Computed values

MS2 gives a 2D sheet of MgBr2 an IP of 7.67 eV.

r²SCAN predicts that a 2D sheet of ordered TiS1.5Se0.5 has an IP of 5.72 eV.